CsIn5S8 in C2/m, monoclinic; HSE06; calculated band gap Eg: 2.32 eV